Simulation summary

compound; symmetry; method; local spin moment on U [Bohr magnetons]; measured
U3Si; I4/mcm; revPBE; 0.00; -
UB4 (uranium tetraboride); P4/mbm; r2SCAN+rVV10; 1.82; -
UO; Fm-3m; HSE06 hybrid DFT; 1.77; -
USi3 (uranium trisilicide); Pm-3m; OFR2; 0.00; -
URu2Si2; I4/mmm; vdW-DF2; 2.27; ordered moment 0.03 μB (CeCu2Si2 type, for U)
rock-salt uranium nitride; -; DFT (PBEsol); 0.90; ordered moment 0.75 μB (for U)
uraninite (urania); -; r2SCAN+rVV10; 1.65; ordered moment 1.8 μB (fluorite, for U, 0 K)
L12 uranium trialuminide; -; r2SCAN+rVV10; 2.29; -